r2SCAN+U run on tetragonal RbMnF5 in P4/m finished: formation enthalpy = -2.74 eV atom⁻¹
r2SCAN+rVV10 run on B20 PtAl in P213 finished: formation enthalpy = -1.09 eV atom⁻¹; vs experiment: formation enthalpy -47.95 kcal/mol (298 K)
r²SCAN run on monoclinic VGa3 in C2/m, spin polarization neglected finished: formation enthalpy = -0.12 eV atom⁻¹
r²SCAN run on tetragonal LiPdBe in P4mm finished: formation enthalpy = -0.35 eV atom⁻¹
r²SCAN run on orthorhombic Lu7Ru2Te2 in Imm2 finished: formation enthalpy = -0.77 eV atom⁻¹
r2SCAN+U run on rhombohedral Li2FeSbO6 in R3 finished: formation enthalpy = -1.65 eV atom⁻¹
GGA-PBE run on orthorhombic Rh3Te2 in Cmcm finished: formation enthalpy = -0.23 eV atom⁻¹
r2SCAN+rVV10 run on rhombohedral GdSiTe3 in R-3 finished: formation enthalpy = -0.87 eV atom⁻¹
r²SCAN run on betaII-lithium iron orthosilicate finished: formation enthalpy = -2.37 eV atom⁻¹
r²SCAN run on CuMnF6 in P2/c finished: formation enthalpy = -2.33 eV atom⁻¹
GGA-PBE run on Cs2CrS2 in Ibam finished: formation enthalpy = -0.87 eV atom⁻¹
r²SCAN run on Zr3Os4CuBe in C2/m finished: formation enthalpy = -0.35 eV atom⁻¹
GGA-PBE run on orthorhombic TaCoP in Pnma finished: formation enthalpy = -0.83 eV atom⁻¹
r2SCAN+U run on rhombohedral tripotassium nonachloroditungstate in R3 finished: formation enthalpy = -1.58 eV atom⁻¹; vs experiment: K3W2Cl9 (P63/m): formation enthalpy -1.743 eV/atom (298 K, combustion and solution calorimetry)
GGA-PBE run on hexagonal Y3Zr2Si3 in P6_3/mcm finished: formation enthalpy = -0.73 eV atom⁻¹
r²SCAN run on GdPd7 in Fm-3m finished: formation enthalpy = -0.43 eV atom⁻¹
r2SCAN+D4 run on tetragonal PtCOCl2 in I-4m2 finished: formation enthalpy = -0.68 eV atom⁻¹
r²SCAN run on hexagonal delafossite copper scandium oxide finished: formation enthalpy = -2.59 eV atom⁻¹
r²SCAN run on YbIn2S4 in Cccm finished: formation enthalpy = -1.19 eV atom⁻¹
r2SCAN+rVV10 run on orthorhombic Ba2OCl2 in Ibam finished: formation enthalpy = -2.99 eV atom⁻¹
r²SCAN run on hexagonal La3Pd3GaP2 in P6_3/mmc finished: formation enthalpy = -1.23 eV atom⁻¹
r²SCAN run on tetragonal NaN2 in P4/mmm finished: formation enthalpy = -0.14 eV atom⁻¹
r2SCAN+rVV10 run on monoclinic BaBiTeS2 in Pm finished: formation enthalpy = -1.14 eV atom⁻¹
HSEsol run on α-BaZn2As2 in Pnma finished: formation enthalpy = -0.83 eV atom⁻¹